Calculated properties

| Formula | Symmetry | Theory | Result |
|---|---|---|---|
| CoZnCs₂O₄ | Fddd, orthorhombic | r2SCAN+U | electron density of states mass 11 m_e; effective density of conduction states at 300 K 9.6e+20 per cm³; distance to the next conduction band of its spin 0.00 eV; hole mass 7.7 m_e; hole density of states mass 8.3 m_e; effective density of valence states at 300 K 6e+20 per cm³ |
| UCa₂K₃Te₆ | C2/m, monoclinic | r2SCAN+rVV10 | electron density of states mass 7.1 m_e; effective density of conduction states at 300 K 4.8e+20 per cm³; distance to the next conduction band of its spin 0.00 eV; hole mass 3.9 m_e; hole density of states mass 6.8 m_e; effective density of valence states at 300 K 4.5e+20 per cm³ |
| Sn₂EuI₆ | R3̄m, rhombohedral | r2SCAN+rVV10 | electron density of states mass 0.51 m_e; effective density of conduction states at 300 K 9e+18 per cm³; distance to the next conduction band of its spin 0.09 eV; distance to the conduction bottom of the other spin 0.00 eV; hole mass 15 m_e; hole density of states mass 7.3 m_e |
| Na4ScSbO6 | C2 | DFT-r2SCAN | electron density of states mass 0.49 m_e; effective density of conduction states at 300 K 8.6e+18 per cm³; distance to the next conduction band 2.12 eV; hole mass 6.6 m_e; hole density of states mass 14 m_e; effective density of valence states at 300 K 1.3e+21 per cm³ |
| RhAgK₂Br₆ | P3̄m1, trigonal | r2SCAN+rVV10 | electron density of states mass 2.6 m_e; effective density of conduction states at 300 K 1.1e+20 per cm³; distance to the next conduction band 0.49 eV; hole mass 2.8 m_e; hole density of states mass 5.2 m_e; effective density of valence states at 300 K 3e+20 per cm³ |
| TlCdAsCl6 | P312 | r2SCAN+rVV10 | electron density of states mass 3.0 m_e; effective density of conduction states at 300 K 1.3e+20 per cm³; distance to the next conduction band 0.19 eV; hole mass 1.4 m_e; hole density of states mass 1.4 m_e; effective density of valence states at 300 K 4.2e+19 per cm³ |
| SrGeV₂O₈ | C2/m, monoclinic | DFT-r2SCAN | electron density of states mass 7.9 m_e; effective density of conduction states at 300 K 5.6e+20 per cm³; distance to the next conduction band 0.30 eV; hole mass 2.3 m_e; hole density of states mass 2.9 m_e; effective density of valence states at 300 K 1.3e+20 per cm³ |
| Ba2SmMoO6 | P-1 | r2SCAN+U | electron density of states mass 1.9 m_e; effective density of conduction states at 300 K 6.4e+19 per cm³; distance to the next conduction band of its spin 0.19 eV; hole mass 5.0 m_e; hole density of states mass 8.7 m_e; effective density of valence states at 300 K 6.4e+20 per cm³ |
| PaCa₂Na₃S₆ | C2/m, monoclinic | DFT-r2SCAN | electron density of states mass 21 m_e; effective density of conduction states at 300 K 2.4e+21 per cm³; distance to the next conduction band 0.14 eV; hole mass 2.6 m_e; hole density of states mass 6.3 m_e; effective density of valence states at 300 K 4e+20 per cm³ |
| C20H28Na2O26Zn | C2/m | r2SCAN+rVV10 | electron density of states mass 6.8 m_e; effective density of conduction states at 300 K 4.4e+20 per cm³; distance to the next conduction band 0.34 eV; hole mass 4.2 m_e; hole density of states mass 8.1 m_e; effective density of valence states at 300 K 5.8e+20 per cm³ |
| C₁₅H₁₉NO₄ | P1̄, triclinic | r2SCAN+rVV10 | electron density of states mass 11 m_e; effective density of conduction states at 300 K 9.4e+20 per cm³; distance to the next conduction band 0.00 eV; hole mass 6.5 m_e; hole density of states mass 8.7 m_e; effective density of valence states at 300 K 6.5e+20 per cm³ |
| Bi₃SrO₄I₃ | I4mm, tetragonal | r2SCAN+rVV10 | electron density of states mass 0.47 m_e; effective density of conduction states at 300 K 8e+18 per cm³; distance to the next conduction band 0.70 eV; hole mass 1.0 m_e; hole density of states mass 4.7 m_e; effective density of valence states at 300 K 2.5e+20 per cm³ |
| C₄H₄O₄Br₂ | C2/c, monoclinic | r2SCAN+rVV10 | electron density of states mass 4.1 m_e; effective density of conduction states at 300 K 2.1e+20 per cm³; distance to the next conduction band 0.19 eV; hole mass 4.2 m_e; hole density of states mass 4.7 m_e; effective density of valence states at 300 K 2.6e+20 per cm³ |
| Er₃SmLi₄Se₈ | R3̄m, rhombohedral | DFT-r2SCAN | electron density of states mass 0.95 m_e; effective density of conduction states at 300 K 2.3e+19 per cm³; distance to the next conduction band 0.00 eV; hole mass 0.77 m_e; hole density of states mass 2.2 m_e; effective density of valence states at 300 K 8e+19 per cm³ |
| CeNa₂K₂O₄ | C2/m, monoclinic | DFT-r2SCAN | electron density of states mass 20 m_e; effective density of conduction states at 300 K 2.3e+21 per cm³; distance to the next conduction band 0.12 eV; hole mass 9.7 m_e; hole density of states mass 19 m_e; effective density of valence states at 300 K 2.1e+21 per cm³ |
| Cs₃BrCl₂ | P3̄m1, trigonal | r2SCAN+rVV10 | electron density of states mass 0.40 m_e; effective density of conduction states at 300 K 6.4e+18 per cm³; distance to the next conduction band 1.26 eV; hole mass 16 m_e; hole density of states mass 19 m_e; effective density of valence states at 300 K 2.1e+21 per cm³ |